First-principles data

With r²SCAN, we obtain for the (0001) surface of GdCd2 in P6/mmm (ending in Gd over 2 Cd and, on the other side, ending in 2 Cd over Gd) an averaged surface energy E$_{surf}$ of 0.95 J/m² and an azimuthally averaged mean surface stress (tensile > 0) of 0.2 N/m.
Calculations on the (100) surface of CrV2S4 in C2/m (ending in S over Cr and, on the other side, ending in S over V) with r²SCAN yield an averaged surface energy E$_{surf}$ of 1.35 J/m² and an azimuthally averaged mean surface stress (tensile > 0) of 0.3 N/m.
With r²SCAN, we obtain for La$_{2}$MgPd$_{4}$Al$_{3}$(001) in P$\bar{4}$m2 (La termination above Al and, on the other side, Pd termination above MgAl) an averaged surface energy E$_{surf}$ of 1.30 J/m² and an azimuthally averaged mean surface stress (tensile > 0) of 0.5 N/m.
Calculations on the (101) surface of BaCu6As2 in P4/mmm (ending in Cu over Cu and Cu and, on the other side, ending in As over Cu) with r²SCAN yield an averaged surface energy E$_{surf}$ of 0.93 J/m² and an azimuthally averaged mean surface stress (tensile > 0) of 0.5 N/m.
With r²SCAN, we obtain for AgCuGa$_{2}$Se$_{4}$(110) in I$\bar{4}$ (AgGaSe$_{2}$ termination above Se and, on the other side, Se termination above CuGa) an averaged surface energy E$_{surf}$ of 0.37 J/m² and an azimuthally averaged mean surface stress (tensile > 0) of 0.7 N/m.
With r²SCAN, we obtain for the (100) surface of La6Mg23C in Fm-3m (ending in 4 Mg over 4 Mg and La and, on the other side, ending in La4Mg3C over 4 Mg) an averaged surface energy E$_{surf}$ of 0.84 J/m² and an azimuthally averaged mean surface stress (tensile > 0) of 0.5 N/m.
With r²SCAN, we obtain for La$_{3}$YO$_{6}$(110) in Ia$\bar{3}$ (LaO$_{3}$ termination above 2 La and, on the other side, LaO$_{2}$ termination above Y$_{2}$O$_{2}$) an averaged surface energy E$_{surf}$ of 0.96 J/m², an onset of empty surface states below the bulk CB edge of 0.27 eV and an azimuthally averaged mean surface stress (tensile > 0) of 0.2 N/m.
With r²SCAN, we obtain for CaIn$_{5}$O$_{8}$(111) in F$\bar{4}$3m (a half-occupied layer of In termination above Ca and, on the other side, a half-occupied layer of In termination above In and 3 O) an averaged surface energy E$_{surf}$ of 0.89 J/m² and an azimuthally averaged mean surface stress (tensile > 0) of 1.1 N/m.
Calculations on BaMg$_{2}$InGa(101) in I4mm (Ba termination above Mg and, on the other side, Mg termination above Ga) with r²SCAN yield an averaged surface energy E$_{surf}$ of 0.83 J/m² and an azimuthally averaged mean surface stress (tensile > 0) of 0.0 N/m.
Calculations on the (110) surface of NdCoC2 in Cc (ending in Nd over Co and, on the other side, ending in Nd over C) with r²SCAN yield an averaged surface energy E$_{surf}$ of 1.87 J/m² and an azimuthally averaged mean surface stress (tensile > 0) of 0.9 N/m.
With r²SCAN, we obtain for Fe$_{3}$Pt(100) in Fm$\bar{3}$m (FePt termination above 2 Fe and, on the other side, 2 Fe termination above FePt) an averaged surface energy E$_{surf}$ of 2.53 J/m² and an azimuthally averaged mean surface stress (tensile > 0) of 1.9 N/m.
With r²SCAN, we obtain for the (10-12) surface of NdAuSn in P63mc (ending in Au over Sn and 2 Nd and, on the other side, ending in Sn over Au and 2 Nd) an averaged surface energy E$_{surf}$ of 1.00 J/m² and an azimuthally averaged mean surface stress (tensile > 0) of 1.0 N/m.
With r²SCAN, we obtain for the (0001) surface of Hf6FeGa2 in P-62m (ending in Hf3Ga2 over Hf3Fe and, on the other side, ending in Hf3Fe over Hf3Ga2) an averaged surface energy E$_{surf}$ of 1.94 J/m² and an azimuthally averaged mean surface stress (tensile > 0) of 1.9 N/m.
With r2SCAN+rVV10, we obtain for the (101) surface of Ca2As in I4/mmm (ending in Ca over Ca and As and, on the other side, ending in Ca over As) an averaged surface energy E$_{surf}$ of 0.74 J/m² and an azimuthally averaged mean surface stress (tensile > 0) of 0.8 N/m.
Calculations on Sn$_{4}$TeSe$_{3}$(100) in Pm (Sn termination above TeSe and, on the other side, Sn termination above 2 Se, Sn and Sn) with r2SCAN+rVV10 yield an averaged surface energy E$_{surf}$ of 0.39 J/m² and an azimuthally averaged mean surface stress (tensile > 0) of 0.4 N/m.
With r²SCAN, we obtain for Ag$_{3}$PdF$_{7}$(100) in Cm (2 F termination above F) an averaged surface energy E$_{surf}$ of 0.24 J/m² and an azimuthally averaged mean surface stress (tensile > 0) of 0.6 N/m.
Calculations on MnV$_{3}$(PO$_{4}$)$_{4}$(001) in Pm (O termination above P and O) with r²SCAN yield an averaged surface energy E$_{surf}$ of 1.14 J/m² and an azimuthally averaged mean surface stress (tensile > 0) of 1.3 N/m.
With r²SCAN, we obtain for Sr$_{2}$Ir$_{4}$AlSi$_{3}$(100) in P$\bar{4}$m2 (SrIr$_{2}$Si$_{2}$ termination above SrIr$_{2}$AlSi and, on the other side, SrIr$_{2}$AlSi termination above SrIr$_{2}$Si$_{2}$) an averaged surface energy E$_{surf}$ of 1.45 J/m² and an azimuthally averaged mean surface stress (tensile > 0) of 2.1 N/m.
Calculations on the (0001) surface of Bi2NiGaO6 in R3 (ending in Ni over 3 O and, on the other side, ending in Bi over 3 O) with r²SCAN yield an averaged surface energy E$_{surf}$ of 0.72 J/m² and an azimuthally averaged mean surface stress (tensile > 0) of 1.3 N/m.
With r2SCAN+rVV10, we obtain for the (10-14) surface of Sb16Se3 in R-3m (ending in Sb over Sb, Sb, Sb and Se) an averaged surface energy E$_{surf}$ of 0.49 J/m² and an azimuthally averaged mean surface stress (tensile > 0) of 0.9 N/m.
Calculations on α-BaAl$_{2}$Ge$_{2}$(101) (Ba (out of BaAl) termination above Al and, on the other side, Ge termination above Al (out of BaAl) and BaAl) with r²SCAN yield an averaged surface energy E$_{surf}$ of 0.82 J/m² and an azimuthally averaged mean surface stress (tensile > 0) of 0.8 N/m.
With r²SCAN, we obtain for Ba$_{3}$Sn$_{5}$(001) in Cmcm (2 Ba termination above Sn and, on the other side, Sn termination above BaSn$_{3}$) an averaged surface energy E$_{surf}$ of 0.65 J/m² and an azimuthally averaged mean surface stress (tensile > 0) of 0.4 N/m.
Calculations on ScMg$_{2}$Ag(111) in F$\bar{4}$3m (a half-occupied layer of Mg termination above Sc and, on the other side, a half-occupied layer of Mg termination above Mg and Ag) with r²SCAN yield an averaged surface energy E$_{surf}$ of 1.21 J/m² and an azimuthally averaged mean surface stress (tensile > 0) of 1.2 N/m.
With r²SCAN, we obtain for BaSrCu$_{2}$S$_{2}$F$_{2}$(001) in P4mm (a half-occupied layer of Ba termination above 2 F and, on the other side, a half-occupied layer of Ba termination above S) an averaged surface energy E$_{surf}$ of 0.94 J/m² and an azimuthally averaged mean surface stress (tensile > 0) of 0.0 N/m.
With r²SCAN, we obtain for L12 LaSn$_{3}$(100) (2 Sn termination above LaSn and, on the other side, LaSn termination above 2 Sn) an averaged surface energy E$_{surf}$ of 0.70 J/m² and an azimuthally averaged mean surface stress (tensile > 0) of 1.4 N/m.
With r²SCAN, we obtain for the (110) surface of Nb6InSb in Pm-3 (ending in InSb over 2 Nb and, on the other side, ending in 2 Nb over 2 Nb and 2 Nb) an averaged surface energy E$_{surf}$ of 2.06 J/m² and an azimuthally averaged mean surface stress (tensile > 0) of 3.1 N/m.
With r²SCAN, we obtain for the Fe4NdSb12(100) surface in Im-3 (4 Sb termination above 4 Fe and, on the other side, NdSb4 termination above 4 Sb) an averaged surface energy E$_{surf}$ of 0.73 J/m² and an azimuthally averaged mean surface stress (tensile > 0) of 0.1 N/m.
With r2SCAN+rVV10, we obtain for Ag$_{2}$CdSnTe$_{2}$Se$_{2}$(111) in Fmm2 (a half-occupied layer of Cd termination above Se and, on the other side, a half-occupied layer of Cd termination above Te) an averaged surface energy E$_{surf}$ of 0.44 J/m² and an azimuthally averaged mean surface stress (tensile > 0) of -0.1 N/m.
With r²SCAN, we obtain for CsCl-type TaRu(111) (Ru termination above Ta and, on the other side, Ta termination above Ru) an averaged surface energy E$_{surf}$ of 2.46 J/m² and an azimuthally averaged mean surface stress (tensile > 0) of 2.2 N/m.
Calculations on Ni$_{7}$Pt(110) in Fm$\bar{3}$m (4 Ni termination above Ni$_{3}$Pt and, on the other side, Ni$_{3}$Pt termination above 4 Ni) with r²SCAN yield an averaged surface energy E$_{surf}$ of 2.32 J/m² and an azimuthally averaged mean surface stress (tensile > 0) of 2.0 N/m.
Calculations on Mn$_{3}$Ni$_{2}$RhP$_{3}$(131) in Amm2 (NiP termination above Mn and, on the other side, 2 P termination above 2 Mn) with r²SCAN yield an averaged surface energy E$_{surf}$ of 1.21 J/m² and an azimuthally averaged mean surface stress (tensile > 0) of 1.9 N/m.
With r²SCAN, we obtain for YNi$_{2}$Al$_{3}$(11$\bar{2}$0) in P6/mmm (a half-occupied layer of Al termination above Al and, on the other side, a half-occupied layer of Al termination above Y$_{3}$Ni$_{2}$Al) an averaged surface energy E$_{surf}$ of 1.77 J/m² and an azimuthally averaged mean surface stress (tensile > 0) of 1.7 N/m.